DFT results

With harmonic transition-state theory on optB88-vdW//rev-vdW-DF2, we obtain for the step in which adsorbed CH$_{3}$C(CH$_{2}$)O and adsorbed O react to give adsorbed CH$_{3}$C(CH)O and adsorbed OH on Ru(0001) (remark: the same calculation in rev-vdW-DF2 missed its lab check on barriers) a log10 of the site-normalized forward rate constant in s⁻¹ at unit coverages, 200 °C of 1.0, a log10 of the site-normalized forward rate constant in s⁻¹ at unit coverages, 300 °C of 3.3, a log10 of the site-normalized forward rate constant in s⁻¹ at unit coverages, 400 °C of 4.9 and a log10(k$_{rev}$/s⁻¹) at 300 °C, per site at unit coverages of 5.2.

Calculations on B–O bond scission of BO* to B* + O* over Ir(111) with harmonic transition-state theory on optB88-vdW//rev-vdW-DF2 (remark: the same calculation in rev-vdW-DF2 missed its lab check on barriers) yield a decadic logarithm of the forward rate coefficient in s⁻¹ at 200 °C of -12.7, a decadic logarithm of the forward rate coefficient in s⁻¹ at 300 °C of -8.5, a decadic logarithm of the forward rate coefficient in s⁻¹ at 400 °C of -5.6 and a log10(k$_{rev}$/s⁻¹) at 300 °C, per site at unit coverages of 3.1.

With harmonic transition-state theory on r2SCAN+rVV10//rev-vdW-DF2, we obtain for scission of a ring bond in cyclo[CCCCCH(O)CH]*, yielding CCHCH(O)CCC*, on Mo(110) (remark: the same calculation in rev-vdW-DF2 missed its lab check on barriers) a decadic logarithm of the forward rate coefficient in s⁻¹ at 200 °C of 9.2, a decadic logarithm of the forward rate coefficient in s⁻¹ at 300 °C of 9.9, a decadic logarithm of the forward rate coefficient in s⁻¹ at 400 °C of 10.5 and a log10(k$_{rev}$/s⁻¹) at 300 °C of 1.3.

Calculations on the elementary step N$_{2}$O* + * → NO* + N* on Rh(111) with harmonic transition-state theory on rev-vdW-DF2 (remark: this method missed its lab check on barriers) yield a decadic logarithm of the forward rate coefficient in s⁻¹ at 200 °C of 10.7, a decadic logarithm of the forward rate coefficient in s⁻¹ at 300 °C of 11.1, a decadic logarithm of the forward rate coefficient in s⁻¹ at 400 °C of 11.3, a log10(k$_{rev}$/s⁻¹) at 300 °C, per site at unit coverages of -5.3 and a log10 of the reaction probability per incident gas molecule at 300 °C of -0.4.